Compound; Symmetry; System; Theory; WF [eV]
(100) orthorhombic Sr2Pd2Ge surface; Fdd2; top layer a half-occupied layer of Ge, then SrPd, SrPd, Ge and SrPd; r2SCAN meta-GGA; 2.95
(001) tetragonal Sc2NiAl8 surface; P4/mmm; top layer 2 Al, then ScAl; r2SCAN meta-GGA; 4.40
(001) tetragonal LaPt2ZnSi surface; P4/nmm; top layer 2 Zn, then Pt; r2SCAN meta-GGA; 3.46
(110) tetragonal CaNi4Sn2 surface; I4/mcm; top layer a half-occupied layer of Ca, then Sn; r2SCAN meta-GGA; 2.85